Simulation summary

Crystal; Space group; Method; Remark; Effective mass of electrons [m_e]
BeCdZn2Se4; Cm; mBJ; -; 0.21
Ga2In3Sb3Te3; Pmm2, no. 25; r²SCAN; -; 0.07
ZnSnO3; C2/m; r²SCAN; -; 0.22
BaSrSe2O6; R-3; r²SCAN; -; 2.13
NiZrHfS4; Cm, no. 8; r²SCAN; doubtful: the gap is so narrow that the bands may be inverted; 0.74
GaIn3ScN5; R3m, no. 160; PBEsol; -; 0.09
KTlTe2; I4/mcm; r²SCAN; -; 0.20
Rb5LiSOTe; P4mm; r²SCAN; -; 0.40
Ba2HFI2; P-4m2, no. 115; optB88-vdW; -; 0.77
MgCu2GeSe4; I-42m, no. 121; HSE06; -; 0.15
V2HfCaO8; I-4m2, no. 119; MGGAC; -; 1.04
Ga2In2S3Te; P3m1, no. 156; HSE06+D3(BJ); -; 0.19
BePb2Zn2Te5; R3m; HSE06; -; 0.53
AlGa2ScN4; P3m1, no. 156; LDA; doubtful; 0.26
Zn2HgCdTeSe3; Cm, no. 8; TASK; -; 0.12
CaCd7O8; P3m1; r²SCAN; -; 0.15